Simulation summary

Ge(100)-(2×1), with one OH and one H on each dimer, and every OH on the same side of the row, surface Ge atom (bonded to 3 Ge, and to I of the adsorbate; 1.7 Å below the adsorbate-free surface's top heavy atom) beside reacted SiH2I2 (split into H3IO2Si (with H2O2 from the slab, with no bond to the surface), H (on Ge) and I (on Ge)), coverage 0.78 per nm² by HSE06 ΔSCF on r2SCAN+rVV10 geometries (remark: its lab check passed, but had no case like this; a 3p hole stands in for the 3d one; other products may be lower) → Ge 3d5/2 binding energy (referenced to the vacuum level of the adsorbate-free surface, calibrated to one measured line) 34.47 eV, Ge 3d5/2 relative binding energy (substrate line set to zero) 0.51 eV